DFT results

Task: estimate the rev-vdW-DF2 result for atomic B adlayer on Rh(100) (in-plane cell area 1.16 nm²) (remark: the surface itself rearranges; may be far too high, as forms that rebuild the surface were set aside; the thin slab's top layer has slid).
Answer: electron work function at a surface coverage of 16.3 nm⁻² 5.68 eV, q_Bader per adsorbate (average, 16.3 nm⁻²) 0.18 e, electron work function at a surface coverage of 19.8 nm⁻² 5.62 eV, q_Bader per adsorbate (average, 19.8 nm⁻²) 0.16 e, electron work function at a surface coverage of 20.7 nm⁻² 5.61 eV and q_Bader per adsorbate (average, 20.7 nm⁻²) 0.15 e